Computed values

Q: What does PBEsol give for lonsdaleite (C) (P6$_{3}$/mmc, #194) (-2% biaxial strain in the (0001) plane) (remark: doubtful)?
A: The wavenumber of the lowest-lying optical phonon at the Brillouin zone centre (negative if imaginary) is 537.3 cm⁻¹.

Q: What does PBE give for FeSi-type RuSi (P213)?
A: The wavenumber of the lowest-lying optical phonon at the Brillouin zone centre (negative if imaginary) is 160.1 cm⁻¹.

Q: What does rVV10 give for WMoS$_{2}$Te$_{2}$ (P$\bar{6}$m2, #187) (-4.5% uniaxial strain along [1-100])?
A: The wavenumber of the lowest-lying optical phonon at the Brillouin zone centre (negative if imaginary) is 22.79 cm⁻¹.

Q: What does CHGNet 0.3.0 (machine-learned potential) give for Ga2AlAs3 (Imm2) (+1.6% biaxial strain in the (001) plane)?
A: The wavenumber of the lowest-lying optical phonon at the Brillouin zone centre (negative if imaginary) is 47.35 cm⁻¹.